Task: estimate the PET-OMAD-S (machine-learned potential) result for Na₃BiS₄ in No. 121.
Answer: shear modulus (Hill average) 5.59 GPa, Young's modulus (Hill average) 15.51 GPa, elastic constant C11 29.00 GPa, elastic constant C12 21.12 GPa, elastic constant C13 20.47 GPa and elastic constant C33 25.47 GPa

Task: estimate the PET-OMat-S (machine-learned potential) result for AgHg₂Cu₃ in No. 164.
Answer: shear modulus (Hill average) 19.20 GPa, Young's modulus (Hill average) 54.06 GPa, elastic constant C11 142.1 GPa, elastic constant C12 83.29 GPa, elastic constant C13 67.68 GPa and elastic constant C33 156.4 GPa

Q: What does PET-OMat-S (machine-learned potential) give for BaAgSiGe₂ in No. 107?
A: The shear modulus (Hill average) is 27.78 GPa, the Young's modulus (Hill average) is 71.72 GPa, the elastic constant C11 is 85.02 GPa, the elastic constant C12 is 47.24 GPa, the elastic constant C13 is 40.45 GPa and the elastic constant C33 is 87.83 GPa.

Q: What does PET-MAD-S 1.6 (machine-learned potential) give for LaPt₄Ag in No. 187?
A: The shear modulus (Hill average) is 63.12 GPa, the Young's modulus (Hill average) is 167.3 GPa, the elastic constant C11 is 244.5 GPa, the elastic constant C12 is 109.5 GPa, the elastic constant C13 is 110.5 GPa and the elastic constant C33 is 289.1 GPa.

Task: estimate the PET-OMat-S (machine-learned potential) result for Ca2IrCuC in P4/mmm.
Answer: shear modulus (Hill average) 39.65 GPa, Young's modulus (Hill average) 101.3 GPa, elastic constant C11 125.7 GPa, elastic constant C12 12.76 GPa, elastic constant C13 26.85 GPa and elastic constant C33 398.2 GPa

Task: estimate the SevenNet-0 (machine-learned potential) result for Zr₄InC₂Se in No. 187.
Answer: shear modulus (Hill average) 50.78 GPa, Young's modulus (Hill average) 134.2 GPa, elastic constant C11 189.8 GPa, elastic constant C12 81.82 GPa, elastic constant C13 96.03 GPa and elastic constant C33 204.3 GPa

Q: What does PET-MAD-S 1.6+D3(BJ) (machine-learned potential) give for KClF₂ in No. 12 (remark: doubtful: it relaxed to a cell whose proportions differ from the given one's by over 8%)?
A: The shear modulus (Hill average) is 8.93 GPa, the Young's modulus (Hill average) is 23.26 GPa, the Poisson's ratio (Hill average) is 0.302, the longitudinal speed of sound in a polycrystal is 3.695 km/s, the transverse speed of sound in a polycrystal is 1.969 km/s and the elastic Debye temperature is 240.2 K.

Task: estimate the PET-OMAD-S (machine-learned potential) result for SrMgGa₂Al in No. 119.
Answer: shear modulus (Hill average) 34.93 GPa, Young's modulus (Hill average) 84.42 GPa, elastic constant C11 84.37 GPa, elastic constant C12 28.64 GPa, elastic constant C13 27.80 GPa and elastic constant C33 98.00 GPa